Relaxed structures from a DFT study of these cases, among others:
- the reaction 1/2 I2(g) → I(surface) on initially bare Al(110), after adsorbing 1.1 I per nm²
- the reaction I(g) → I(surface) on initially bare Al(110), after adsorbing 1.1 I per nm²
- the reaction HI(g) → I(surface) + 1/2 H2(g) on initially bare Al(110), after adsorbing 1.1 I per nm²
- the removal of one surface atom as Al(g) on initially bare Al(110), after adsorbing 1.1 I per nm²
- the removal of one surface atom as AlI(g) on initially bare Al(110), after adsorbing 1.1 I per nm²
- the removal of one surface atom as Al(g) on bare Al(110)
- the reaction 1/2 I2(g) → I(surface) on initially bare Al(110), after adsorbing 2.2 I per nm²
- the reaction I(g) → I(surface) on initially bare Al(110), after adsorbing 2.2 I per nm²

They can include metastable forms and reference structures, such as a clean host or a free molecule. Learned potentials proposed many of the starting structures, and made any amorphous part.

The surface at one coverage (Al64I4), relaxed in r2SCAN+rVV10 with the first 24 atoms held:
68
Lattice="11.281 0 0 0 7.9769 0 0 0 29" pbc="T T F"
Al 1.41 1.994 2
Al 4.23 1.994 2
Al 7.051 1.994 2
Al 9.871 1.994 2
Al 1.41 5.983 2
Al 4.23 5.983 2
Al 7.051 5.983 2
Al 9.871 5.983 2
Al 0 0 3.41
Al 2.82 0 3.41
Al 5.641 0 3.41
Al 8.461 0 3.41
Al 0 3.988 3.41
Al 2.82 3.988 3.41
Al 5.641 3.988 3.41
Al 8.461 3.988 3.41
Al 1.41 1.994 4.82
Al 4.23 1.994 4.82
Al 7.051 1.994 4.82
Al 9.871 1.994 4.82
Al 1.41 5.983 4.82
Al 4.23 5.983 4.82
Al 7.051 5.983 4.82
Al 9.871 5.983 4.82
Al 2.831 0 6.214
Al 5.641 0 6.213
Al 8.455 0 6.224
Al 11.272 0 6.211
Al 0.009 3.989 6.211
Al 2.826 3.989 6.225
Al 5.64 3.989 6.213
Al 8.449 3.988 6.214
Al 1.416 1.991 7.62
Al 4.234 2 7.63
Al 7.046 1.99 7.63
Al 9.864 1.998 7.62
Al 1.416 5.986 7.62
Al 4.234 5.978 7.63
Al 7.046 5.988 7.629
Al 9.864 5.98 7.62
Al 2.847 0 9.003
Al 5.601 0.001 9.017
Al 8.473 0 9.023
Al 11.279 0 8.983
Al 0.001 3.989 8.983
Al 2.807 3.989 9.023
Al 5.679 3.989 9.017
Al 8.434 3.989 9.002
Al 1.425 1.987 10.495
Al 4.229 2.028 10.498
Al 7.052 1.961 10.497
Al 9.856 2.003 10.494
Al 1.425 5.993 10.496
Al 4.229 5.95 10.497
Al 7.052 6.017 10.498
Al 9.856 5.976 10.495
Al 2.885 0.002 11.83
Al 5.596 0 11.778
Al 11.243 0.002 11.766
Al 0.039 3.99 11.765
Al 5.685 3.99 11.777
Al 8.395 3.989 11.829
Al 8.466 0.001 11.89
Al 2.815 3.99 11.89
I 1.326 0.007 14.122
I 9.955 3.99 14.12
I 3.144 3.997 14.438
I 8.131 7.971 14.437

The surface at one coverage (Al64I6), relaxed in r2SCAN+rVV10 with the first 24 atoms held:
70
Lattice="11.281 0 0 0 7.9769 0 0 0 29" pbc="T T F"
Al 1.41 1.994 2
Al 4.23 1.994 2
Al 7.051 1.994 2
Al 9.871 1.994 2
Al 1.41 5.983 2
Al 4.23 5.983 2
Al 7.051 5.983 2
Al 9.871 5.983 2
Al 0 0 3.41
Al 2.82 0 3.41
Al 5.641 0 3.41
Al 8.461 0 3.41
Al 0 3.988 3.41
Al 2.82 3.988 3.41
Al 5.641 3.988 3.41
Al 8.461 3.988 3.41
Al 1.41 1.994 4.82
Al 4.23 1.994 4.82
Al 7.051 1.994 4.82
Al 9.871 1.994 4.82
Al 1.41 5.983 4.82
Al 4.23 5.983 4.82
Al 7.051 5.983 4.82
Al 9.871 5.983 4.82
Al 0.008 0 6.202
Al 2.82 0 6.211
Al 5.633 0 6.202
Al 8.461 0 6.209
Al 2.82 3.989 6.209
Al 5.648 3.988 6.202
Al 8.461 3.988 6.211
Al 11.273 3.989 6.202
Al 1.413 1.989 7.611
Al 4.227 1.988 7.611
Al 7.054 2 7.611
Al 9.868 2 7.611
Al 1.413 5.988 7.611
Al 4.227 5.988 7.611
Al 7.054 5.977 7.611
Al 9.868 5.977 7.611
Al 2.82 0 9.02
Al 5.651 0 8.966
Al 8.461 0 8.989
Al 11.271 0 8.966
Al 0.01 3.988 8.966
Al 2.82 3.988 8.989
Al 5.63 3.989 8.966
Al 8.461 3.989 9.02
Al 1.433 2.013 10.485
Al 4.207 2.013 10.485
Al 7.074 1.976 10.485
Al 9.848 1.976 10.485
Al 1.433 5.964 10.485
Al 4.207 5.964 10.485
Al 7.074 6.001 10.485
Al 9.848 6.001 10.485
Al 0.07 0 11.71
Al 5.57 0 11.71
Al 5.711 3.988 11.71
Al 11.21 3.988 11.71
Al 2.82 0 11.882
Al 8.461 3.989 11.882
Al 8.46 0 11.951
Al 2.82 3.988 11.951
I 6.585 0.001 14.108
I 10.335 0 14.107
I 0.944 3.988 14.108
I 4.695 3.989 14.107
I 2.82 0 14.453
I 8.46 3.989 14.453
